DFT results

formula	space group	case	theory	remark	result	measured
Hg3GeO4	P1, No. 1	-0.75% biaxial strain in the (100) plane	DFT (LDA)	-	hole effective mass mh* harmonically averaged over directions 1.187 m_e	-
Cd3Cu2O5	Immm, No. 71	-	DFT-r2SCAN	-	electronic DOS in a window of about ±0.2 eV centered on the Fermi energy 0.238 states/eV per atom	-
C6H6O4	P21	-	rVV10	-	ΔHf -0.5 eV/atom	-
Ru3Co2Al5	R-3m, No. 166	-	PET-OMat-S (machine-learned potential)	-	Hill shear modulus 105.4 GPa; Hill Young's modulus EH 266.0 GPa; C11 333.8 GPa; C12 116.7 GPa; C13 106.4 GPa; C33 346.0 GPa	-
PbCd4Se5	Imm2, No. 44	-3% uniaxial strain along [001]	PET-MAD-S 1.6+D3(BJ) (machine-learned potential)	-	atomic volume 30 A^3/atom	-
C18H8B2N4O4	P-1, No. 2	at 3 GPa	HSE06+D3(BJ)	doubtful	hole effective mass mh* harmonically averaged over directions 0.891 m_e	-
rhombohedral double perovskite Ba2BiSbO6	-	-	DFT-r2SCAN	-	absorption edge at α = 10 μm⁻¹ 3.289 eV; R(589 nm) 16.04 %; refractive index at a wavelength of 589 nm 2.336; optical constant k at λ = 589 nm 0.000; refractive index at a wavelength of 193 nm 2.163; optical constant k at λ = 193 nm 0.834	-
Fe3Si	Fm-3m	-	DFT (LDA)	-	electronic DOS in a window of about ±0.2 eV centered on the Fermi energy 0.848 states/eV per atom; average electron speed at the Fermi level 2.367 10⁵ m/s; spin polarisation near the Fermi level -7.44 %; highest spin moment of any atom 2.526 Bohr magnetons	ordered moment 2.3 μB (D03, for Fe, B site, approximate, neutron diffraction)